{"formula": "NbW6MoPt4", "sg": "Pm", "xc": "PBEsol", "cell length a [Å]": 4.740, "b [Å]": 4.476, "lattice parameter c [Å]": 8.805, "density [g/cm³]": 18.42, "average nearest-neighbor distance [Å]": 2.677, "β angle of the conventional unit cell [deg]": 90.23}
{"formula": "Cu2InO4Sc", "sg": "#10", "case": "uniaxial strain ε = -3% along [100]", "xc": "PBEsol", "cell length a [Å]": 5.494, "b [Å]": 3.284, "lattice parameter c [Å]": 6.027, "density [g/cm³]": 5.604, "average nearest-neighbor distance [Å]": 1.900, "shortest center-to-vertex distance in the O coordination polyhedron [Å]": 1.818}
{"formula": "ordered Si0.5Ge0.25Sn0.25", "sg": "#115", "xc": "PBE", "cell length a [Å]": 4.125, "lattice parameter c [Å]": 5.852, "density [g/cm³]": 4.127, "average nearest-neighbor distance [Å]": 2.500, "shortest center-to-vertex distance in the Si coordination polyhedron [Å]": 2.470, "longest Si bond length in the first coordination shell [Å]": 2.590}
{"formula": "ordered In1.5Ga0.5O3", "sg": "#146", "case": "(0001) in-plane biaxial strain of -1%", "xc": "PBEsol", "cell length a [Å]": 5.338, "lattice parameter c [Å]": 14.37, "density [g/cm³]": 7.164, "average nearest-neighbor distance [Å]": 2.041, "shortest center-to-vertex distance in the O coordination polyhedron [Å]": 1.964, "longest O bond length in the first coordination shell [Å]": 2.269}
{"formula": "ordered Sn0.5GeSi1.5N4", "sg": "#6", "case": "uniaxial strain ε = -1% along [010]", "xc": "PBE", "cell length a [Å]": 7.871, "b [Å]": 3.037, "lattice parameter c [Å]": 8.003, "density [g/cm³]": 4.521, "average nearest-neighbor distance [Å]": 1.790, "shortest center-to-vertex distance in the Sn coordination polyhedron [Å]": 1.974}
{"formula": "LiNbS3", "sg": "#161", "xc": "PBE", "cell length a [Å]": 6.323, "lattice parameter c [Å]": 17.00, "density [g/cm³]": 3.318, "average nearest-neighbor distance [Å]": 2.362, "shortest center-to-vertex distance in the S coordination polyhedron [Å]": 2.316, "longest S bond length in the first coordination shell [Å]": 2.648}
{"formula": "NbO5Ta", "sg": "#6", "xc": "PBE", "cell length a [Å]": 3.867, "b [Å]": 3.881, "lattice parameter c [Å]": 6.840, "density [g/cm³]": 5.952, "average nearest-neighbor distance [Å]": 1.934, "β angle of the conventional unit cell [deg]": 105.9}
{"formula": "HfNTi", "sg": "#65", "case": "uniaxial strain ε = +1.2% along [001]", "xc": "PBEsol", "cell length a [Å]": 6.941, "b [Å]": 7.453, "lattice parameter c [Å]": 3.157, "density [g/cm³]": 9.777, "average nearest-neighbor distance [Å]": 2.119, "shortest center-to-vertex distance in the Ti coordination polyhedron [Å]": 2.090}
{"formula": "O6PbRu2Sr", "sg": "#121", "xc": "PBE", "cell length a [Å]": 5.571, "lattice parameter c [Å]": 8.072, "density [g/cm³]": 7.860, "average nearest-neighbor distance [Å]": 2.121}
{"formula": "Zr3N2O3", "sg": "Cmc21", "case": "+2.25% biaxial strain in the (001) plane", "xc": "PBEsol", "cell length a [Å]": 4.041, "b [Å]": 10.93, "lattice parameter c [Å]": 10.55, "density [g/cm³]": 4.985, "average nearest-neighbor distance [Å]": 2.095, "shortest center-to-vertex distance in the Zr coordination polyhedron [Å]": 2.039}
{"formula": "NbSe2", "case": "freestanding sheet", "xc": "PBEsol", "cell length a [Å]": 3.421, "average nearest-neighbor distance [Å]": 2.588, "thickness excluding van der Waals radii [Å]": 3.345}
{"formula": "IrSi8Ti7", "sg": "#6", "case": "(001) in-plane biaxial strain of -1%", "xc": "PBEsol", "cell length a [Å]": 4.891, "b [Å]": 3.652, "lattice parameter c [Å]": 12.73, "density [g/cm³]": 5.494, "average nearest-neighbor distance [Å]": 2.453, "shortest center-to-vertex distance in the Ti coordination polyhedron [Å]": 2.489}
{"formula": "CNTi2", "sg": "#123", "case": "(001) in-plane biaxial strain of +1%", "xc": "PBEsol", "cell length a [Å]": 3.033, "lattice parameter c [Å]": 4.234, "density [g/cm³]": 5.192, "average nearest-neighbor distance [Å]": 2.117, "shortest center-to-vertex distance in the N coordination polyhedron [Å]": 2.117, "longest N bond length in the first coordination shell [Å]": 2.144}
{"formula": "Ti2Ru4PtAl3", "sg": "R3m", "case": "+1.5% uniaxial strain along [0001]", "xc": "r2SCAN", "cell length a [Å]": 4.266, "lattice parameter c [Å]": 26.59, "density [g/cm³]": 9.226, "average nearest-neighbor distance [Å]": 2.592, "shortest center-to-vertex distance in the Ru coordination polyhedron [Å]": 2.559, "longest Ru bond length in the first coordination shell [Å]": 3.055}
{"formula": "NbP", "sg": "#187", "xc": "PBEsol", "cell length a [Å]": 3.291, "lattice parameter c [Å]": 3.321, "density [g/cm³]": 6.606, "average nearest-neighbor distance [Å]": 2.523, "shortest center-to-vertex distance in the P coordination polyhedron [Å]": 2.523, "longest P bond length in the first coordination shell [Å]": 2.523, "measured": "NbP (tetragonal, I41md): density = 6.5 g/cm³ (298 K)"}
{"formula": "ordered In0.2Al0.8P", "sg": "#160", "xc": "PBEsol", "cell length a [Å]": 3.924, "lattice parameter c [Å]": 48.11, "density [g/cm³]": 2.932, "average nearest-neighbor distance [Å]": 2.379}
{"formula": "FeLiO4P", "sg": "#148", "case": "(0001) in-plane biaxial strain of +4.5%", "xc": "PBE", "remark": "not the ground state", "cell length a [Å]": 5.142, "lattice parameter c [Å]": 22.97, "density [g/cm³]": 2.989, "average nearest-neighbor distance [Å]": 1.677, "shortest center-to-vertex distance in the Li coordination polyhedron [Å]": 1.813, "longest Li bond length in the first coordination shell [Å]": 1.813, "measured": "unstrained FeLiO4P (olivine, Pnma): density = 3.6 g/cm³ (theoretical density)"}
{"formula": "rutile GeO2", "sg": "P42/mnm", "case": "-3.6% uniaxial strain along [001]", "xc": "PBEsol", "cell length a [Å]": 4.485, "lattice parameter c [Å]": 2.783, "density [g/cm³]": 6.206, "average nearest-neighbor distance [Å]": 1.855, "shortest center-to-vertex distance in the O coordination polyhedron [Å]": 1.855, "longest O bond length in the first coordination shell [Å]": 1.945, "measured": "unstrained GeO2 (rutile, P42/mnm): a = 4.395, c = 2.859 Å; unstrained GeO2 (tetragonal, P42/mnm): density = 6.24 g/cm³"}
{"formula": "GeMgN2", "sg": "#14", "case": "(010) in-plane biaxial strain of +1%", "xc": "PBEsol", "cell length a [Å]": 5.594, "b [Å]": 6.454, "lattice parameter c [Å]": 5.597, "density [g/cm³]": 4.110, "average nearest-neighbor distance [Å]": 1.920, "shortest center-to-vertex distance in the N coordination polyhedron [Å]": 1.883, "measured": "unstrained GeMgN2 (Pna21): density = 4.41 g/cm³ (X-ray density, X-ray powder diffraction)"}
{"formula": "ordered CrP0.5As0.5", "sg": "#187", "xc": "PBE", "cell length a [Å]": 3.520, "lattice parameter c [Å]": 5.567, "density [g/cm³]": 5.836, "average nearest-neighbor distance [Å]": 2.445}
{"formula": "hcp Ir", "case": "under 20 GPa", "xc": "r2SCAN", "cell length a [Å]": 2.692, "lattice parameter c [Å]": 4.364, "density [g/cm³]": 23.31, "average nearest-neighbor distance [Å]": 2.679, "shortest center-to-vertex distance in the Ir coordination polyhedron [Å]": 2.679, "longest Ir bond length in the first coordination shell [Å]": 2.692, "measured": "Ir (fcc, Fm-3m) at ambient pressure: density = 22.6 g/cm³ (298 K)"}
{"formula": "Cu6Zn", "sg": "#166", "xc": "PBEsol", "cell length a [Å]": 2.553, "lattice parameter c [Å]": 43.34, "density [g/cm³]": 9.097, "average nearest-neighbor distance [Å]": 2.521, "shortest center-to-vertex distance in the Zn coordination polyhedron [Å]": 2.553, "longest Zn bond length in the first coordination shell [Å]": 2.586}
{"formula": "Fe5Ni", "sg": "Cmmm", "case": "+0.5% uniaxial strain along [100]", "xc": "PBEsol", "cell length a [Å]": 2.827, "b [Å]": 3.913, "lattice parameter c [Å]": 11.76, "density [g/cm³]": 8.626, "average nearest-neighbor distance [Å]": 2.410, "shortest center-to-vertex distance in the Ni coordination polyhedron [Å]": 2.407}
{"formula": "O9Sr3Ti2Zr", "sg": "#123", "case": "(110) in-plane biaxial strain of +2%", "xc": "r2SCAN", "cell length a [Å]": 4.026, "lattice parameter c [Å]": 12.18, "density [g/cm³]": 4.997, "average nearest-neighbor distance [Å]": 2.149, "shortest center-to-vertex distance in the Ti coordination polyhedron [Å]": 1.950, "longest Ti bond length in the first coordination shell [Å]": 2.013}